Calculated properties

SrY3Mg4 [P4/mmm, no. 123], constrained to the SrCa3Mg4 lattice | PET-OMat-S (machine-learned potential) | elastic stiffness c44 24.20 GPa | ν_VRH 0.260 | polycrystalline longitudinal sound velocity 3.898 km/s | speed of sound (shear waves, polycrystal) 2.220 km/s | θD from elastic constants 230.1 K
ordered CsCuCdSe1.5S0.5 [Cm, no. 8], ε_[100] = +1.5%, uniaxial | DFT-PBEsol | me* 0.28 mₑ
V3Cr4 [R-3, no. 148], pressurized to 7.5 GPa | BEEF-vdW | volume 12 Å³ per atom
LaMnRuP2 [I-4m2, no. 119] | vdW-DF-C09 | D(E) averaged from about 0.4 eV below to about 0.4 eV above EF 0.709 states/eV per atom
TaCoCu2 [Pmmn, no. 59] | PBEsol+DMFT | largest long-lived d-shell local moment in the paramagnetic state 0.050 Bohr magnetons | maximum short-time (τ = 0) d-shell moment 1.407 Bohr magnetons | quasiparticle mass renormalisation 1.102
SnCd3Se4 [I4/mmm] | PET-OMat-S (machine-learned potential) | formation energy from the elements -0.5 eV per atom
ordered Hf0.75Zr0.25O2 [I-42m, no. 121] | DFT (LDA) | me* 0.81 mₑ
ordered AlP0.5As0.5 [Pmn2_1, no. 31], ε_[010] = +2.4%, uniaxial | OFR2 | mh* (harmonic average over directions) 0.390 mₑ
Li3MgPd4Zn4 [Cm] | OFR2 | D(E) averaged from about 0.4 eV below to about 0.4 eV above EF 0.266 states/eV per atom
CuAu3Ag2In4Sn2 [Pmm2] | DFT-PBEsol (remark: doubtful: the k-mesh, or the interpolation on it, may be too coarse) | D(E) averaged from about 0.4 eV below to about 0.4 eV above EF 0.399 states/eV per atom | energy relative to the Fmm2 ordering 3.572 meV/atom
CrSBr [C2/m] | rVV10 | me* 0.58 mₑ
wurtzite indium monoantimonide, shear strain of +1.12% between the [11-20] and [0001] directions | r2SCAN+D3(BJ) | strain-induced change in total energy 0.236 meV/atom | shear stress σs 0.199 GPa